Calculated properties

[r2SCAN meta-GGA] Mg(BF4)F (space group C2/c), (010) surface, ending in 2 F over B, from the bulk band edges: electron affinity = 1.9 eV
[r2SCAN+U] (10-11)-oriented VKCs2F6 surface (space group #166), half a plane of K termination above Cs, from the bulk band edges: electron affinity = 0.9 eV
[r2SCAN+U+rVV10] MoO(HSO4)(SO4) (space group P21/c), (100) surface, ending in O over O and S, from the bulk band edges: electron affinity = 5.5 eV
[r2SCAN+rVV10] (110)-oriented SnCdCu2Te3S surface (space group #8), half a plane of Cd termination above Te, from the bulk band edges: electron affinity = 4.6 eV
[HSE06 hybrid DFT] (0001)-oriented rhombohedral chromium(III) bromide surface, 3 Br termination above 2 Cr, from the bulk band edges: electron affinity = 4.5 eV
[r2SCAN+rVV10] (11-20)-oriented Hg4MgS5 surface (space group #156), Hg4MgS5 termination above Hg4MgS5, from the bulk band edges: electron affinity = 5.2 eV
[r2SCAN meta-GGA] (110)-oriented Sn2ZnBeAs4 surface (space group #121), half a plane of As termination above 2 Sn, from the bulk band edges: electron affinity = 4.3 eV
[HSE06 hybrid DFT] (110)-oriented MoCu2O4 surface (space group #70), O termination above Cu2MoO2, from the bulk band edges: electron affinity = 4.0 eV
[r2SCAN+rVV10] (110)-oriented In2GeTe surface (space group #122), In termination above GeTe, from the bulk band edges: electron affinity = 4.6 eV
[HSE06 hybrid DFT] (100)-oriented Y4N2Te3 surface (space group #14), Te termination above Te and Y, from the bulk band edges: electron affinity = 3.0 eV
[HSE06 hybrid DFT] CuZn2GaTe4 (space group I-42m), (110) surface, ending in Zn2Te2 over CuGaTe2, from the bulk band edges: electron affinity = 3.6 eV
[HSE06 hybrid DFT] SrTiO3 (space group Imma), (101) surface, ending in Sr2O2 over O, from the bulk band edges: electron affinity = 1.1 eV [measured: SrTiO3 (Pm-3m): electron affinity = 3.9 eV]
[r2SCAN meta-GGA] (101)-oriented AgSrSF surface (space group #129), Sr termination above AgF, from the bulk band edges: electron affinity = 1.8 eV
[HSE06 hybrid DFT] SrSc2O4 (space group Cmcm), (100) surface, ending in SrSc2O4 over SrSc2O4, from the bulk band edges: electron affinity = 1.6 eV
[r2SCAN meta-GGA] (010)-oriented AlScN2 surface (space group #26), ScN termination above Al, from the bulk band edges: electron affinity = 0.4 eV
[HSE06 hybrid DFT] Ge (germanium), (110) slab, half a plane of Ge termination above Ge, from the bulk band edges: electron affinity = 4.2 eV [measured: Ge (cubic, Fd-3m): electron affinity = 4 eV]
[r2SCAN meta-GGA] (100)-oriented Ta2AlO6 surface (space group #136), O termination above 2 O, from the bulk band edges: electron affinity = 4.0 eV
[r2SCAN meta-GGA] (011)-oriented Rh2SrO4 surface (space group #59), half a plane of O termination above Sr, 2 O and 4 Rh, from the bulk band edges: electron affinity = 2.4 eV
[HSE06 hybrid DFT] smithsonite (ZnCO3) (space group R-3c), (01-18) surface, ending in O over ZnCO, from the bulk band edges: electron affinity = 2.4 eV
[r2SCAN meta-GGA] BaCuScSe3 (space group Cmcm), (100) surface, ending in BaCuScSe3 over BaCuScSe3, from the bulk band edges: electron affinity = 3.2 eV
[HSE06 hybrid DFT] (01-1)-oriented MnSeO4·5H2O surface (space group #2), H (out of OH2) termination above H, O, OH (out of O2H), H, O (out of O2H), O, SeH2, OH (out of OH2) and H, from the bulk band edges: electron affinity = 2.3 eV
[r2SCAN meta-GGA] iridarsenite (iridium diarsenide), (100) slab, As termination above Ir, from the bulk band edges: electron affinity = 4.4 eV
[r2SCAN+rVV10] (010)-oriented SrKPS4 surface (space group #62), half a plane of S termination above KSrPS2, from the bulk band edges: electron affinity = 3.0 eV
[HSE06 hybrid DFT] (110)-oriented CdAg2SiSeS3 surface (space group #8), half a plane of Cd termination above Se, from the bulk band edges: electron affinity = 3.9 eV